HCHO* → HCO* + H*, Al/Cu-terminated η2-CuAl(001), axes b < c < a | r2SCAN+rVV10//rev-vdW-DF2 (remark: the same calculation in rev-vdW-DF2 missed its lab check) | transition-state energy relative to the adsorbed reactant: 0.88 eV | E_a,app (from the gas-phase reactant): -1.35 eV
wurtzite-structure AlN with an overall cation-site Y fraction of 16.7% and the dopants placed only in every other basal plane, stress-free, Al40Y8N48 cell, lowest unconstrained path found for polarization reversal in 48 formula units | r2SCAN+rVV10 (remark: not checked against measurements) | polarisation switching barrier: 71.6 meV per formula unit
Zn–O bond scission in Zn(OH)(H2O)2–OZn(OH)(H2O)2 by the HF2⁻ ion in water (cluster model of In-, Ga-, Zn- or Sn-based oxides like IGZO or ITO), 3 further explicit waters, etchant at 1 mol/L, a path on which the metal first binds the new group | PBE0-D3(BJ)/SMD//B3LYP-D4 (remark: this method missed its lab check; includes the metal's uptake of water; the metal may hold too few waters; forms with a further bridge, which can be much lower, were left out) | Gibbs free energy of the first intermediate (bond intact, new non-water ligand on the metal) relative to the separated reactants at 25 °C: -37.6 kJ/mol | Gibbs energy at 25 °C of the second transition state, where the zinc–fluorine bond forms, referenced to infinitely separated reactants: -3.4 kJ/mol | ΔG(IM2) relative to isolated reactants (bond unbroken, new metal-bound group other than H₂O, T = 25 °C): -35.3 kJ/mol | Gibbs energy of the third transition state relative to the separated reactants (Zn-O forms and Zn-O breaks, 25 °C): 15.5 kJ/mol
titanium silicide (TiSi2) (Cmcm, no. 63), Re_Si defect, the lowest of the inequivalent sites, rich limits set by the pure elements or spontaneous vacancies, ignoring other compounds | r2SCAN (remark: not checked against measurements) | dissolution energy of Re from bulk Re (Ti-rich): 0.57 eV | dissolution energy of Re from bulk Re (Si-rich): 1.27 eV